{"compound": "monoclinic CsSbAsF₇", "space_group": "Cm", "method": "r²SCAN", "cell volume per atom [Å³/atom]": 19.9}
{"compound": "UMoB4", "space_group": "P6/mmm", "method": "GGA-PBE", "total magnetic moment per atom [μ_B/atom]": 0.00}
{"compound": "monoclinic VSbO₄ (vanadium antimonate)", "space_group": "C2/c", "method": "HSE", "calculated energy band gap [eV]": 2.91}
{"compound": "beta′-MgAg", "method": "linear response in PBEsol", "λep": 0.23}
{"compound": "SrMg2Al2", "space_group": "I4/mmm", "method": "r²SCAN", "electron-phonon resistivity at 300 K [μΩ cm]": 15.0}
{"compound": "orthorhombic Mg₆CoGe₂H₆", "space_group": "Immm", "method": "r²SCAN", "total magnetic moment per atom [μ_B/atom]": 0.00}
{"compound": "orthorhombic RbLiCoH₅", "space_group": "Pmmm", "method": "r²SCAN", "D_calc [g cm⁻³]": 2.51, "cohesive energy (E_coh) [eV/atom]": 2.53}
{"compound": "tetragonal CuInSi₂As₄", "space_group": "I4̄2m", "method": "r²SCAN", "total magnetic moment per atom [μ_B/atom]": 0.00}